DFT results

DFT-r2SCAN predicts that MgZnO2 (space group 26, Pmc2₁) with an Al concentration of 6.6×10²⁰ cm⁻³ on Zn sites (3.12% of them) (ordered alloy, periodic array of neutral dopants, at the undoped r2SCAN lattice, no spin-orbit coupling) (remark: the same calculation in HSE06 missed its lab check) has a band-filling shift of the absorption edge for as many electrons in the rigid bands of the dopant-free host of 0.760 eV, a m*_opt (undoped host, rigid bands, same electron concentration) of 0.439 m₀ and a bare plasma energy for the same number of electrons in the rigid bands of the undoped host of 1.44 eV.

r²SCAN on r²SCAN+rVV10 geometries gives γ-InSe (R3m) doped with Cl on 2% of the Se sites (3.4×10²⁰ cm⁻³) (bulk layered crystal, periodic array of neutral dopants, site beside 3 In (in its layer's upper half, along z), at the undoped r2SCAN+rVV10 lattice, no spin-orbit coupling) (remark: the same calculation in HSE06 missed its lab check) a band-filling shift of the absorption edge for as many electrons in the rigid bands of the dopant-free host of 0.831 eV, a m*_opt (undoped host, rigid bands, same electron concentration) of 0.314 m₀ and a bare plasma energy for the same number of electrons in the rigid bands of the undoped host of 1.22 eV.

TASK on r²SCAN+rVV10 geometries predicts that tantalum-doped 2H-MoTe2 (P63/mmc) at a doping level of 2.6×10²⁰ atoms/cm³ (2% Mo-site substitution) (bulk layered crystal, periodic array of neutral dopants, at the undoped r2SCAN+rVV10 lattice, no spin-orbit coupling) (remark: the same calculation in HSE06 missed its lab check; the sampled k-points may miss some valleys) has an optical band gap widening of 0.018 eV, an optical effective mass of holes m*_opt of 1.18 m₀ and an unscreened free-carrier plasma energy of 0.550 eV.

LAK on r²SCAN geometries gives GaAlAs2 (P-4m2) with Mg on 12.5% of the Ga sites (1.4×10²¹ cm⁻³) (ordered alloy, periodic array of neutral dopants, at the undoped r2SCAN lattice, no spin-orbit coupling) (remark: the same calculation in HSE06 missed its lab check) a rigid-band blue shift of the absorption edge of the undoped host at the same hole density of 0.330 eV, a m_opt (pristine host, rigid-band model, equal hole density) of 0.526 m₀ and a bare plasma energy for the same number of holes in the rigid bands of the undoped host of 1.89 eV.

DFT-r2SCAN gives Sn-doped InN (P63mc, 2.78% of In sites substituted, 8.9×10²⁰ cm⁻³) (periodic array of neutral dopants, at the undoped r2SCAN lattice, no spin-orbit coupling) (remark: the same calculation in HSE06 missed its lab check) a band-filling shift of the absorption edge for as many electrons in the rigid bands of the dopant-free host of 1.741 eV, a m*_opt (undoped host, rigid bands, same electron concentration) of 0.426 m₀ and a bare plasma energy for the same number of electrons in the rigid bands of the undoped host of 1.70 eV.

TASK on r²SCAN geometries gives In2O3 (Ia-3) with Cl on 1.04% of the O sites (4.8×10²⁰ cm⁻³) (periodic array of neutral dopants, at the undoped r2SCAN lattice, no spin-orbit coupling) (remark: the same calculation in HSE06 missed its lab check) a band-filling shift of the absorption edge for as many electrons in the rigid bands of the dopant-free host of 0.768 eV, a m*_opt (undoped host, rigid bands, same electron concentration) of 0.345 m₀ and a bare plasma energy for the same number of electrons in the rigid bands of the undoped host of 1.38 eV.

HSE06 on r²SCAN geometries gives ZnTe (F-43m) with Al on 3.12% of the Zn sites (5.6×10²⁰ cm⁻³) (periodic array of neutral dopants, at the undoped r2SCAN+rVV10 lattice, no spin-orbit coupling) (remark: this method missed its lab check; the sampled k-points may miss some valleys) an optical gap widening in a charged cell of the undoped host with as many extra electrons and a uniform positive background of 0.664 eV, an electron effective mass from the plasma frequency (undoped host in jellium, same n) of 0.244 m₀ and an unscreened ωp of the jellium-compensated pristine host at equal electron concentration of 1.77 eV.

TASK on r²SCAN geometries predicts that InGaZnO4 (space group R3m) doped with 1.4×10²¹ cm⁻³ V on 11.1% of the Zn sites (crystal with Ga and Zn in separate layers, periodic array of neutral dopants, at the undoped r2SCAN lattice, no spin-orbit coupling) (remark: the same calculation in HSE06 missed its lab check) has a band-filling shift of the absorption edge for as many electrons in the rigid bands of the dopant-free host of 1.265 eV, a m*_opt (undoped host, rigid bands, same electron concentration) of 0.476 m₀ and a bare plasma energy for the same number of electrons in the rigid bands of the undoped host of 1.99 eV.